First-principles data

compound & functional & remark & result \\
\hline
a-Si$_{34.5}$Mg$_{8.1}$O$_{17.8}$N$_{39.6}$ & r2SCAN+rVV10 & a learned potential made the glass; this method failed its lab check; its conductivities tend to be low & Allen–Feldman κ at 600 K 1.58 W/(m·K) \\
a-Si$_{22.6}$P$_{5.6}$Al$_5$O$_{66.8}$ & r2SCAN+rVV10 & a learned potential made the glass; the cells have voids; this method failed its lab check; its conductivities tend to be low & Allen–Feldman κ at 600 K 1.06 W/(m·K) \\
a-Si$_{31.3}$Sr$_{3.1}$O$_{65.6}$ & r2SCAN+rVV10 & a learned potential made the glass; this method failed its lab check; its conductivities tend to be low & Allen–Feldman κ at 600 K 1.03 W/(m·K) \\
a-Si$_{7.5}$Zr$_{6.1}$Zn$_2$Te$_{18.4}$O$_{66}$ & r2SCAN+rVV10 & a learned potential made the glass; this method failed its lab check; its conductivities tend to be low & Allen–Feldman κ at 600 K 0.606 W/(m·K) \\
amorphous Si oxynitride with 51% N & r2SCAN+rVV10 & a learned potential made the glass; this method failed its lab check; its conductivities tend to be low & Allen–Feldman κ at 100 K 0.440 W/(m·K); Allen–Feldman κ at 150 K 0.683 W/(m·K); Allen–Feldman κ at 200 K 0.867 W/(m·K); Allen–Feldman κ at 250 K 1.01 W/(m·K); Allen–Feldman κ at 400 K 1.26 W/(m·K); Allen–Feldman κ at 500 K 1.35 W/(m·K) \\
a-SiC:H (36 at.% Si, 29 at.% C and 35 at.% H, ρ = 2.078 g/cm³) & r2SCAN+rVV10 & a learned potential made the glass; this method failed its lab check; its conductivities tend to be low & Allen–Feldman κ at 600 K 0.928 W/(m·K) \\
amorphous Hf74Si26 oxynitride with 43% N & r2SCAN+rVV10 & a learned potential made the glass; this method failed its lab check; its conductivities tend to be low & Allen–Feldman κ at 600 K 0.862 W/(m·K) \\
amorphous Si59C41 at 2.348 g/cm³ & r2SCAN+rVV10 & a learned potential made the glass; this method failed its lab check; its conductivities tend to be low & Allen–Feldman κ at 100 K 0.390 W/(m·K); Allen–Feldman κ at 150 K 0.586 W/(m·K); Allen–Feldman κ at 200 K 0.715 W/(m·K); Allen–Feldman κ at 250 K 0.800 W/(m·K); Allen–Feldman κ at 400 K 0.924 W/(m·K); Allen–Feldman κ at 500 K 0.959 W/(m·K) \\
a-Ga$_{32.1}$Zr$_{6.6}$O$_{61.3}$ & r2SCAN+rVV10 & a learned potential made the glass; this method failed its lab check; its conductivities tend to be low & Allen–Feldman κ at 100 K 0.496 W/(m·K); Allen–Feldman κ at 150 K 0.676 W/(m·K); Allen–Feldman κ at 200 K 0.797 W/(m·K); Allen–Feldman κ at 250 K 0.881 W/(m·K); Allen–Feldman κ at 400 K 1.01 W/(m·K); Allen–Feldman κ at 500 K 1.05 W/(m·K) \\
a-Si$_{41.6}$O$_{8.8}$N$_{49.6}$ & r2SCAN+rVV10 & a learned potential made the glass; this method failed its lab check; its conductivities tend to be low & Allen–Feldman κ at 600 K 1.78 W/(m·K) \\
a-GaGeSe (atomic ratio Ga:Ge:Se = 19:38:43) & r2SCAN+rVV10 & a learned potential made the glass; this method failed its lab check; its conductivities tend to be low & Allen–Feldman κ at 600 K 0.243 W/(m·K) \\
a-Al$_{20}$P$_{8.6}$Si$_{4.6}$La$_{2.5}$O$_{64.3}$ & r2SCAN+rVV10 & a learned potential made the glass; this method failed its lab check; its conductivities tend to be low & Allen–Feldman κ at 100 K 0.425 W/(m·K); Allen–Feldman κ at 150 K 0.610 W/(m·K); Allen–Feldman κ at 200 K 0.745 W/(m·K); Allen–Feldman κ at 250 K 0.844 W/(m·K); Allen–Feldman κ at 400 K 1.01 W/(m·K); Allen–Feldman κ at 500 K 1.07 W/(m·K) \\